Simulation summary

BaGePoO6 in P-6c2 / r²SCAN / NN Ge–O separation 1.91 angstrom / NN Po–O separation 2.05 angstrom / NN Ba–O separation 2.71 angstrom